## beta-Ga2O3 in C2/m, S–Be defect pair (SO–BeGa), charge -1, on the Ga site with 4 O at 1.84 to 1.87 Å and the O site with 3 Ga at 1.84 to 1.94 Å, atom: Ga with 5 O at 1.94 to 2.11 Å and 1 S at 2.26 Å, 2.3 Å from the defect
PBEsol ΔSCF on r2SCAN geometries results
remark: such values missed their lab check, which had only other elements
core-level Ga 2p binding-energy shift (relative to the same site in the perfect crystal): -0.45 eV
core-level Ga 2p binding-energy shift (relative to the mean over Ga's sites in the perfect crystal): -0.52 eV

## otherwise H-covered Ge(001)-2×1, reaction SiH2CH3* + H* → SiH2* + CH4(g) (elimination from an adsorbed fragment; the group's CH3 leaves with the other site's H) at the two atoms of one dimer (Ge-SiH2CH3 and Ge-H), 2.56 nm² cell
transition-state theory on ωB97M-V//r2SCAN+rVV10 results
remark: not checked against measurements
log10 of the rate constant of crossing the barrier in s⁻¹ (from the start of the path, 300 °C): -11.3
log10 of the rate constant of crossing the barrier in s⁻¹ (from the start of the path, 400 °C): -7.7
log10 of the rate constant of crossing the barrier in s⁻¹ (from the start of the path, 500 °C): -5.1

## perovskite cell of 8 SrHfO3 units with co-substitution of 1 Hf by In and 1 O by F, lowest-energy config. found, stress = 0, SG P1, pseudocubic a ≤ b ≤ c
PBEsol results
remark: the same calculation in PBEsol on the r2SCAN+rVV10 structure missed its lab check
optical permittivity along a: 4.35
optical permittivity along b: 4.35
optical permittivity along c: 4.26

## hexagonal La2O3, F atom occupying an O lattice site (FO), O site surrounded by 6 La atoms averaging 2.73 Å away, m_tot(q = 0) = 1 μB, m_tot(q = -1) = 0 μB, q = -1 not in its ground-state configuration
r2SCAN results
remark: one charge would lose its carrier to a band; from an extrapolated curve; such barriers missed their lab check, and real ones can be far lower
Marcus capture barrier (electron capture at charge 0): 0.14 eV

## rhombohedral LaAlO3 in R-3c, Co atom occupying an Al lattice site (CoAl), charge 0, atom: Al with 6 O at 1.89 to 1.91 Å, 3.8 Å from the defect
r2SCAN ΔSCF results
remark: such values missed their lab check, which had only other elements
core-level Al 2p binding-energy shift (relative to the perfect crystal): 0.03 eV
initial-state part of the Al 2p shift (relative to the perfect crystal): 0.06 eV
final-state (screening) part of the Al 2p shift (relative to the perfect crystal): -0.03 eV

## clean W(110), band of the rock of CH3 bonded to N (the 3rd highest in wavenumber of 3 such; one mode per cell) at the reacting site after the step SiMe3(NMe2) → SiMe3* + NMe2*, computational cell 1.1 nm² in area
r2SCAN+rVV10 results
remark: such values missed their lab check in r2SCAN+rVV10; the product may have lower forms
harmonic wavenumber: 1074 cm-1
harmonic wavenumber with D in place of H: 828 cm-1

## hydrogen diffusion from below toward the Mo(100) surface, H adlayer at 15.1 at./nm² (12 at./cell), only the most weakly held atom starting below the surface, from its energetically preferred site within a depth of 2.15 Å to its preferred surface site
RPBE on rescaled rev-vdW-DF2 geometries results
remark: not checked against measurements
overall barrier (without zero-point energy): 0.16 eV

## bixbyite Y2O3, Si–Ca defect pair (SiY–CaY), charge -1, spin 1/2, on the Y site with 6 O at a mean 2.28 Å and the Y site with 6 O at a mean 2.28 Å, about C1 symmetry, nucleus: O with 1 Si at 1.66 Å and 3 Y at 2.52 to 2.68 Å, 2.66 Å from the atom with the most spin
PBEsol on HSE06 geometries results
remark: this charge is never the stable one
isotropic ¹⁷O hyperfine coupling a: -32.9 MHz
axial ¹⁷O hyperfine coupling b (A∥ = a + 2b): -1.39 MHz
quadrupole coupling eQVzz/h of ¹⁷O: -3.72 MHz
net spin on the atom (in its Voronoi cell): 0.045 electrons